DFT results

We ran PBEsol on Cr_Be in zinc-blende BeSe (substituted fraction x = 1/27) and found that its ΔE_sub is 2.51 eV.
When Pb_Pt in Cr3Si-type PtMo3 (substituted fraction x = 1/8) is calculated with r2SCAN, the ΔE_sub is 2.04 eV.
When Sn_Sb (site 2 of 3) in Cu3PdBa2Sb4 (C222) (substituted fraction x = 1/12) is calculated with HSE06 (remark: doubtful: it includes the strain energy of another functional's geometry), the ΔE_sub is 0.30 eV.
We ran SevenNet-0 (machine-learned potential) on Cu_Mn in TiMnNa2S4 (P2/m) (substituted fraction x = 1/4) and found that its ΔE_sub is 1.05 eV.